Computed values

Formula; Functional; Result
amorphous Ti0.33(Si,Ge)0.67 contact on Si0.5Ge0.5 (sample 4) with the Ge atom at site 4 of layer 3 (coordinated to 1 Ti, 1 Ge and 3 Si) replaced by Sb; r2SCAN (VASP, relaxed); "segregation energy from the bulk -0.388 eV; shift of the electron barrier -0.203 eV; volume added by the dopant 4.50 Å³"
oxygen on a monolayer of Ti on Mo(110); PET-MAD (a learned potential); "O adsorption energy at 1/4 ML -6.50 eV; O adsorption energy from 1/4 to 1/2 ML -6.46 eV; O adsorption energy from 1/2 to 1 ML -5.82 eV; upright O vibration at 1/4 ML 496 cm⁻¹"